Computed values

According to HSE06 hybrid DFT, MgZrZn [P4/nmm, #129] (biaxially strained by +3.6% in the (001) plane) (remark: without LO-TO splitting) has a highest optical phonon frequency at Γ of 253 cm-1.

At the HSE06 hybrid DFT level, Al3BP3As [Pmm2, #25] shows a theoretical bandgap energy of 1.4 eV.